| crystal | system | method | remark | log10 of the Eyring rate per bond in s⁻¹ (80 °C, in pure water) | log10 of the Eyring rate per bond in s⁻¹ (160 °C, in pure water) |
|---|---|---|---|---|---|
| aqueous cleavage of the Sn-O bond of Sn(OH)3-OZn(OH)(H2O)2 (a cluster model of an oxide of In, Ga, Zn or Sn, such as IGZO or ITO) by water | hydrolyzed in pure water, 3 more waters included explicitly | r2SCAN-D4/SMD//B3LYP-D4 | this method missed its lab check; the change with temperature is unreliable; the metal has fewer neighbors than in many solids, so may react far more easily than its film; the metal may hold too few waters; ωB97M-V's barriers on metals are below measured ones; forms with a further bridge, which can be much lower, were left out | 4.7 | 6.1 |